Calculated properties

CdAlPTe (R3m) | MVS (remark: doubtful) | electron effective mass 0.37 m_e
GaS (R-3m, #166), +2.4% uniaxial strain along [11-20], other dimensions held | r2SCAN meta-GGA | electron effective mass 0.22 m_e
AgBi3O6 (P2/m, #10), on the lattice of CuBi3O6 | optB88-vdW+U (remark: doubtful) | electron effective mass 1.24 m_e
NaAg2GaCl6 (R3, #146) | GGA-PBEsol | electron effective mass 0.37 m_e
Cs3Tl2GaO6 (C2/m), +1.5% biaxial strain in the (010) plane | GGA-PBEsol | electron effective mass 0.28 m_e
Mg2TaN3 (C2/c, #15), +1.5% uniaxial strain along [010] | mBEEF | electron effective mass 0.64 m_e
r-BN (R3m), at 6 GPa | r²SCAN+rVV10 | electron effective mass 0.45 m_e
CdZrSi2O7 (C2, #5) | DFT-LDA | electron effective mass 0.55 m_e
CdI3 (C2, #5), +1.6% biaxial strain in the (100) plane | r2SCAN meta-GGA (remark: doubtful) | electron effective mass 1.28 m_e
C28H24N2O4S4 (P-1, #2), at 3 GPa | rVV10 (remark: doubtful: the cell isn't fully relaxed) | electron effective mass 1.52 m_e
Ca3Ga3Si2SbO14 (P321, #150), -1.5% biaxial strain in the (0001) plane | r2SCAN meta-GGA | electron effective mass 0.46 m_e
Cs3Au2Cl3IBr (I-4m2, #119) | GGA-PBEsol | electron effective mass 0.19 m_e
HfS3 (P21/m, #11), -1.5% uniaxial strain along [100] | r²SCAN+D3(BJ) | electron effective mass 0.66 m_e
YAgSeTe (R-3m, #166) | r2SCAN meta-GGA | electron effective mass 0.56 m_e
ZnAlSbSe (R3m, #160) | r²SCAN+SOC | electron effective mass 0.13 m_e
SnCl3F3Si (C2/m) | r²SCAN+rVV10 | electron effective mass 0.90 m_e
Nb2MoO8 (Cmm2, #35), +3% biaxial strain in the (001) plane, other dimensions held | SCAN | electron effective mass 2.54 m_e
C6H6S6 (P21/c, #14), at 3 GPa | HISS | electron effective mass 1.26 m_e
SnGeO4 (Cmmm, #65), -2.4% biaxial strain in the (100) plane | TPSS | electron effective mass 0.21 m_e
KFeAlH6 (P312, #149), on the lattice of KOsAlH6 | DFT-LDA | electron effective mass 1.41 m_e
Cd2HgZnSe4 (Imm2, #44) | r2SCAN meta-GGA | electron effective mass 0.06 m_e
C7H8S (P21, #4), at 2 GPa | DFT-LDA | electron effective mass 1.37 m_e
SiSSe (P21/c, #14) | r²SCAN+D3(BJ) (remark: doubtful) | electron effective mass 0.63 m_e
2H-WSe2, +1.12% shear strain between [11-20] and [1-100] | r2SCAN meta-GGA (remark: doubtful) | electron effective mass 0.51 m_e